DFT results

formula	space group	system	method	remark	surface energy σ [J/m2]
Al6As5P(100) surface	C2, no. 5	d_slab = 6.0 Å	r2SCAN+D3(BJ)	doubtful: it includes the strain energy of another functional's geometry	1.1
yttrium scandium oxide (YScO3)	R-3, no. 148	(10-11) face, d_slab = 18.2 Å	HSE06	-	1.7
TaWC2	P-6m2	(11-20) surface, 5.9 Å film	GGA-PBEsol	-	3.5
Au3In2Bi2 intermetallic	C2/m, no. 12	(110) face, d_slab = 12.2 Å	r²SCAN	doubtful: the cells may differ in a second way, such as a distortion that only some of them made, so their differences needn't come from the stated change	0.5
La2Rh3Zn	P63/mmc	(10-10) surface, 4.8 Å film	PET-OMat-S (machine-learned potential)	-	1.1
uranium copper arsenide (U2Cu4As5)	I4/mmm, no. 139	(101) face, d_slab = 3.9 Å	GGA-PBEsol	-	1.2
Ta3W4Cr intermetallic	P4/mmm, no. 123	(110) face, d_slab = 6.7 Å	PET-OMat-S (machine-learned potential)	-	2.8
scandium hafnium nitride (ScHf2N3)	P-3m1, no. 164	(10-10) face, d_slab = 11.0 Å	GGA-PBEsol	-	3.3
Ag2CdS3SeSi(010) surface	Cm, no. 8	d_slab = 7.8 Å	r2SCAN+rVV10	-	0.6
scandium hafnium phosphide (ScHfP2)	R-3m, no. 166	(10-10) face, d_slab = 10.6 Å	vdW-DF2	doubtful: it includes the strain energy of another functional's geometry	1.8
titanium tantalum tungsten nitride (TiTa2WN4)	P3m1, no. 156	(11-20) face, d_slab = 5.8 Å	PET-OMat-S (machine-learned potential)	-	2.4
Cd3S2Te(11-20) surface	P3m1, no. 156	d_slab = 6.4 Å	PET-OMat-S (machine-learned potential)	-	0.3